K6Si2O7 [P2_1/c], at 4 GPa
functional: r2SCAN
maximum first-shell bond length around potassium: 2.917 angstrom
change in cell volume: -7.038 %

SbBP2 [P3m1], at 3 GPa
functional: rSCAN
density of states within about 0.4 eV of the Fermi energy: 0.263 states/eV per atom

Cu2ScAlO4 [P-6m2], +1.5% biaxial strain in the (11-20) plane
functional: PBEsol
mean atomic volume: 11.5 Å3/atom

AlCl3 [C2/m], -2.4% biaxial strain in the (001) plane
functional: PBE+D3(BJ)
remark: without LO-TO splitting
highest Γ-point phonon frequency: 459 cm-1